Computed values

HSE run on InAl2P2Sb (Imm2) finished: calculated smallest direct gap = 1.267 eV, hole mass (harmonic mean over directions) = 0.324 m_e
GGA-PBEsol run on BaPb3 (R-3m), (0001) slab, slab thickness = 22.9 Å finished: surface energy = 0.4 J/m²
r²SCAN+D3(BJ) run on HfPtPd2 (I4/mmm), (100) slab, slab thickness = 5.9 Å finished: calculated band gap = 0.0 eV
WC run on CoSb2O6 (P-31m), neutral Sb vacancy, 27-atom cell, from the pure elements (remark: not the ground state) finished: defect formation energy = 5.0 eV